PBE run on Heusler Ru2FeSi, Co at the Ru position, 1/16 substitution finished: electronic density of states near the Fermi level (within about 0.4 eV) = 0.655 states/eV per atom, spin polarization P close to the Fermi level = 24.26 %, net spin magnetic moment per cell = 32.05 μ_B, highest spin moment of any atom = 3.002 μ_B
WC run on Sr6CaLa7 (space group Pm) finished: electronic density of states near the Fermi level (within about 0.4 eV) = 1.419 states/eV per atom, ΔE_mix vs. R3m Sr3Ca4 and R3m Sr3La4 = 15.36 meV/atom
PBE run on CuAu-type NaBi, neutral vacancy on the Na sublattice, simulation box of 32 atoms finished: electronic density of states near the Fermi level (within about 0.4 eV) = 0.427 states/eV per atom
r²SCAN+rVV10 run on ThCoSi3 (space group I4mm), neutral Th antisite on the Co site, simulation box of 25 atoms finished: electronic density of states near the Fermi level (within about 0.4 eV) = 0.508 states/eV per atom
PBE run on CsCl-type SiRu (space group Pm-3m), V substituting for Si, 1 in 16 (remark: doubtful) finished: electronic density of states near the Fermi level (within about 0.4 eV) = 0.262 states/eV per atom, net spin magnetic moment per cell = 0.823 μ_B, highest spin moment of any atom = 0.762 μ_B
optB88-vdW run on Si4Ge3C (space group P-43m), neutral C antisite on the Si site, simulation box of 32 atoms finished: electronic density of states near the Fermi level (within about 0.4 eV) = 0.119 states/eV per atom
r2SCAN run on Pd2SbHg (space group Fm-3m) finished: electronic density of states near the Fermi level (within about 0.4 eV) = 0.321 states/eV per atom
PBE run on Ti2Ni2GeSi (space group P21/m) (remark: doubtful: the average over energy may be far from the value at the Fermi level itself, and can even change the other way) finished: electronic density of states near the Fermi level (within about 0.4 eV) = 0.574 states/eV per atom
r2SCAN run on simple cubic Ge (space group Pm-3m), neutral interstitial B, simulation box of 32 atoms finished: electronic density of states near the Fermi level (within about 0.4 eV) = 0.418 states/eV per atom
LAK run on Ta2VC3 (space group P-3m1) finished: electronic density of states near the Fermi level (within about 0.4 eV) = 0.387 states/eV per atom
PBE run on Ti2CN (space group P4/mmm), vanadium at the Ti position (next to 4 C and 2 N), 1/16 substitution finished: electronic density of states near the Fermi level (within about 0.4 eV) = 0.332 states/eV per atom
PBEsol run on NbMoB4 (space group Pmmm), neutral vacancy on the Nb sublattice, simulation box of 24 atoms finished: electronic density of states near the Fermi level (within about 0.4 eV) = 0.357 states/eV per atom